Crystal & System & Method & Remark & Bulk energy difference ΔE, parent phase minus monoclinic (P21/c) phase [meV per cation] \\
\hline
a free-standing (001) film of 6 cation layers cut from polar orthorhombic (Pca21) Hf0.5Zr0.5O2 & polar axis c, Hf and Zr in alternate planes, with 2 × (OH⁻ added on the positive face and H⁺ added on the negative face) per 26 Å² cell, faces named by its polarization as cut & PBEsol on r2SCAN+rVV10 geometries & not checked against measurements & 55.8 \\
slab model of the tetragonal HfO$_2$ (001) surface (P42/nmc, free-standing, 6 cation layers) & indexed on a 3.6 × 3.6 × 5.2 Å cell, with 1 × (O replaced by NH) on each face per 25 Å² cell & LDA on r2SCAN+rVV10 geometries & not checked against measurements & 114.6 \\